Simulation summary

HSE12 run on tetragonal LaRu₂Zn₂C (P4/mmm) finished: calculated band gap = 0.00 eV
HSE03 run on cubic XeF₂ (Fm-3m) finished: calculated band gap = 0.00 eV
GGA-PBEsol run on NiAgCo3 (Cm) finished: calculated band gap = 0.00 eV
r²SCAN run on YZr4Mn5 (P4/mmm) finished: calculated band gap = 0.00 eV
HISS run on orthorhombic AgAu₅Cu (Imm2) finished: calculated band gap = 0.00 eV
HSE run on Ta2As2SO (P-1) finished: calculated band gap = 0.00 eV
HSE run on hexagonal TaW₄TiN₆ (P-6m2) finished: calculated band gap = 0.00 eV
HSE run on tetragonal MnFe₂PdNi₂ (P4mm) (remark: doubtful: it relaxed to a cell whose proportions differ from the given one's by over 8%) finished: calculated band gap = 0.00 eV
HSE run on tetragonal CoZn₃ (I4/mmm) finished: calculated band gap = 0.00 eV
HSE run on trigonal HfCo₂NiSi₅ (P3m1) finished: calculated band gap = 0.00 eV
r2SCAN+D3(BJ) run on triclinic TiSOCl₆ (P-1) finished: calculated band gap = 2.72 eV
HISS run on trigonal Ba₂Li₆In (P-3m1), +3% uniaxial strain along [0001], other dimensions held finished: calculated band gap = 0.00 eV
CAM-B3LYP run on K4TlInCl6 (C2/m), +0.5% biaxial strain in the (010) plane finished: calculated band gap = 7.02 eV
PBEsol+SOC run on monoclinic MgMn₂HgSTe₃ (Pm) (remark: not the ground state) finished: calculated band gap = 0.00 eV
HSE run on tetragonal MnCu₃Te₄ (P-42m), on the lattice of MnFe3Te4 finished: calculated band gap = 0.00 eV
GW (G0W0 from HSE06) run on monoclinic Na₂Se₅ (C2/m), +0.75% shear strain between [001] and [010] finished: calculated band gap = 1.47 eV